{"formula": "Mn2CrGeS6", "sg": "R3", "case": "+4.5% uniaxial strain along [0001]", "xc": "HSE", "net magnetization [μ_B/atom]": 1.0}
{"formula": "CoMnF₆", "sg": "R3̄", "xc": "r²SCAN", "net magnetization [μ_B/atom]": 0.0}
{"formula": "CuRhF₆", "sg": "R3̄", "xc": "BEEF-vdW", "net magnetization [μ_B/atom]": 0.2}
{"formula": "Co₂CrGaO₆", "sg": "R3", "case": "-1.6% (0001) biaxial strain", "xc": "vdW-DF-C09", "net magnetization [μ_B/atom]": 0.3}
{"formula": "UCo₂Ge₂", "sg": "I4/mmm", "xc": "OFR2", "remark": "doubtful: the run may have ended in a false, metastable or unconverged electronic or spin state", "net magnetization [μ_B/atom]": 0.1}
{"formula": "Cd5CrNi2O8", "sg": "P4/mmm", "xc": "HSE", "net magnetization [μ_B/atom]": 0.4}
{"formula": "FePt₂Ni", "sg": "P4/mmm", "case": "applied [110]–[001] shear of +2.25%", "xc": "r2SCAN+SOC", "net magnetization [μ_B/atom]": 1.3}
{"formula": "CoMn₂VO₆", "sg": "P1", "case": "using the CoMn₂NbO₆ cell parameters", "xc": "r²SCAN", "remark": "doubtful", "net magnetization [μ_B/atom]": 0.2}
{"formula": "MnCo₅", "sg": "Cmmm", "xc": "mBEEF", "net magnetization [μ_B/atom]": 2.0}
{"formula": "Re₃S₃SeTe₂", "sg": "Cm", "xc": "r2SCAN+D3(BJ)", "net magnetization [μ_B/atom]": 0.1}
{"formula": "V₂WFe₂", "sg": "R3̄m", "xc": "r2SCAN+SOC", "remark": "doubtful", "net magnetization [μ_B/atom]": 0.6}
{"formula": "CoFeBi2O8", "sg": "Cmmm", "xc": "r²SCAN", "net magnetization [μ_B/atom]": 0.4}